Calculated properties

Cd3In (Pm-3m) / LDA / density of states within about 0.2 eV of the Fermi level: 0.312 states/eV per atom / mean Fermi velocity: 14.95 10⁵ m/s